DFT results

According to DFT (r2SCAN), HfRuPdGa (I4̄m2) has a main component V_zz of the EFG tensor at Hf of -1.94 ×10²¹ V/m², an EFG asymmetry (Hf) of 0.00, a Hf quadrupolar coupling constant C_Q (absolute value) of 158 MHz, a highest nuclear quadrupole resonance frequency of hafnium of 33.8 MHz, a main component V_zz of the EFG tensor at Ru of 2.53 ×10²¹ V/m² and an EFG asymmetry (Ru) of 0.00.

At the DFT (r2SCAN) level, Ta₄Ir₂N (Fd3̄m) shows a Ta 5d PDOS at E_F (states/eV/Ta atom) of 0.99, an Ir 5d PDOS at E_F (states/eV/Ir atom) of 0.73 and a N 2p PDOS at E_F (states/eV/N atom) of 0.079.

According to DFT (r2SCAN), Ni6Cu2Al (P42/mnm) has an electronic DOS at the Fermi energy of 0.84 per eV per atom.

According to DFT (r2SCAN), AgIr2O6 (P-31m) has a ħω_p of 2.24 eV, an rms band velocity at the Fermi level of 2.29 ×10⁵ m/s, an interconnect figure of merit ρλ of 23.7 ×10⁻¹⁶ Ω m², a minimum unscreened plasma frequency of 2.05 eV, a highest plasma frequency ω_p in any direction of 2.33 eV and a product of resistivity and electron mean free path along the most favourable axis of 22.6 ×10⁻¹⁶ Ω m².

According to DFT (r2SCAN), Y₄Cu₃Ga (R3̄m) has a ħω_p of 3.62 eV, an rms band velocity at the Fermi level of 4.18 ×10⁵ m/s, an interconnect figure of merit ρλ of 16.9 ×10⁻¹⁶ Ω m², a minimum unscreened plasma frequency of 3.54 eV, a highest plasma frequency ω_p in any direction of 3.79 eV and a product of resistivity and electron mean free path along the most favourable axis of 15.5 ×10⁻¹⁶ Ω m².

According to DFT (r2SCAN), MoIr₃Al₂ (P4/mmm) has a mean Mo Bader volume of 13.0 Å^3, a mean Ir Bader volume of 20.7 Å^3 and a mean Al Bader volume of 4.0 Å^3.

At the r²SCAN+rVV10 level, Sn₆PTe₃S₂ (C2/m) shows a bulk modulus of 54 GPa.

According to r²SCAN+rVV10, Cu2GaAlTe4 (I-42m) has a bulk modulus of 59 GPa.

According to DFT (r2SCAN), KCo2S2 (I4/mmm) has a perceptual lightness L* of 62, a colour parameter a* of -20, a CIELAB b* (+ yellow, − blue) of 8 and a chroma C* of 21.

At the r²SCAN+U level, FeTi₅(PO₄)₆ (P1) shows an elastic constant C44 of 44.1 GPa, an elastic constant C55 of 34.3 GPa, an elastic constant C66 of 42.4 GPa, an elastic constant C14 of 7.6 GPa, an elastic constant C15 of -3.7 GPa and an elastic constant C16 of -7.2 GPa.

According to DFT (r2SCAN), La2Ir4AuAs3 (P-4m2) has a closest Ir–As contact distance of 2.36 Å, a closest Ir–Au contact distance of 2.62 Å and a closest La–Ir contact distance of 3.18 Å.

At the r²SCAN+rVV10 shifted to the HSE06 gap level, SrAcAlS₄ (P2₁/m) shows an E_onset (direct absorption, α = 1/μm) of 3.74 eV, a calculated optical absorption onset relative to E_g of 0.87 eV, an E_onset (direct absorption, α = 10/μm) of 4.67 eV, a 589 nm absorption coefficient due to k-conserving transitions of 0.00 per μm and an ideal PCE at 0.5 μm absorber thickness (direct transitions only) of 0.9 %.

According to r²SCAN+rVV10, C₉H₁₄O₃ (P1̄) has an elastic constant C24 of 1.1 GPa, an elastic constant C25 of -1.0 GPa, an elastic constant C26 of -1.5 GPa, an elastic constant C34 of 2.7 GPa, an elastic constant C35 of -0.3 GPa and an elastic constant C36 of -1.8 GPa.

At the r²SCAN+rVV10 shifted to the HSE06 gap level, C₄H₁₂Br₄PtS₂ (P2₁/c) shows a n_∞ of 2.04, an ε_∞ of 4.18, a real refractive index (589 nm) of 2.18, a birefringence Δn at long wavelengths of 0.073, an optical birefringence at 589 nm of 0.122 and an Abbe number V_d of 8.2.

At the DFT (r2SCAN) level, PrAg₂Si₂ (I4/mmm) shows a mean Pr Bader volume of 20.6 Å^3, a mean Ag Bader volume of 19.2 Å^3 and a mean Si Bader volume of 18.8 Å^3.

At the DFT (r2SCAN) level, La₂RuPdC (P4/mmm) shows a closest Ru–C contact distance of 1.93 Å, a closest La–C contact distance of 2.65 Å and a closest La–Pd contact distance of 3.28 Å.